DFT results

* LaAuO2 in R-3m: DD-r²SCANH calculated minimum vertical band gap 4.558 eV
* BaTiN2 in I-42d, #122: SevenNet-0+D3(BJ) (machine-learned potential) E_form -1.37 eV per atom
* ordered In0.5Al0.5P0.75As0.25 in R3m, #160, +3% (0001) biaxial strain: hybrid DFT (HSE06) wavenumber of the lowest-lying optical phonon at the Brillouin zone centre (negative if imaginary) 45.60 cm-1
* WZrC2 in R-3m, #166: DFT-LDA DOS near EF (about ±0.2 eV) 0.281 states/eV per atom, ⟨vF⟩ 6.003 10⁵ m/s